{"formula": "Si: the Si(001) surface with 2 As and 4 H added, structure a1af98", "xc": "PBEsol", "energy relative to the initial configuration [eV]": -2.42}